breithauptite (NiSb) [P6₃/mmc] (+1% strain applied along the [0001] axis) was studied in r²SCAN (remark: without LO-TO splitting), where its maximum zone-center phonon frequency (no LO-TO splitting) equals 245 cm-1.
Within GGA-PBEsol, PtAs₂ (platinum arsenide) [C2/c] (using the NiAs₂ cell parameters) is found to have a calculated smallest direct gap of 0.475 eV.
Within PET-MAD-S 1.6+D3(BJ) (machine-learned potential), SnGeSSe₃ [P3m1] is found to have a wavenumber of the lowest-lying optical phonon at the Brillouin zone centre (negative if imaginary) of 25.84 cm-1.
BaSnO2 [P4mm] was studied in optB88-vdW, where its CBM effective mass equals 0.44 m_0.
HfZrO4 [I41/a] (+3% biaxial strain in the (001) plane) was studied in HSE06@PBE, where its calculated energy gap equals 5.7 eV.
intermetallic Rh₂CdSn [Fm3̄m] was studied in r²SCAN, where its electronic density of states near the Fermi level (within about 0.2 eV) equals 0.572 states/eV per atom and its average Fermi velocity equals 4.002 10⁵ m/s.
Within PW91, an ultrathin sheet of ZnLu₂S₄ (zinc lutetium sulfide) (remark: doubtful: the smearing may have much effect on the result) is found to have an ionization energy of 6.4 eV.
Cd2TiSnO6 [R3] (+1% biaxial strain in the (0001) plane) was studied in GGA-PBEsol, where its strain perpendicular to the (0001) plane equals -1.049 %.
normal spinel Mg₂TiO₄ was studied in rigid-ion Morse (force field), where its atomic volume equals 11 Å³/atom.
Within r²SCAN, intermetallic NiFe₉ [P6̄m2] is found to have a crystal density of 7.845 g/cm^3, a mean NN distance of 2.517 Å, a cell length a of 2.517 Å, a length of lattice vector c of 21.65 Å and a mean Fe-site bond distance (CN = 12) of 2.567 Å.
GaAlNP [P3m1] (+1% strain applied along the [0001] axis) was studied in LDA, where its wavenumber of the lowest-lying optical phonon at the Brillouin zone centre (negative if imaginary) equals 121.8 cm-1.
Ga₂BP₂Sb [P3m1] was studied in GGA-PBE, where its atomic volume equals 20 Å³/atom.